compound; space group; theory; elastic constant C11 [GPa]; elastic constant C12 [GPa]; elastic constant C13 [GPa]; elastic constant C33 [GPa]; elastic constant C44 [GPa]; elastic constant C66 [GPa]
Zn4TaZr5; P4/mmm; r2SCAN; 131; 122; 101; 138; 76.8; 65.4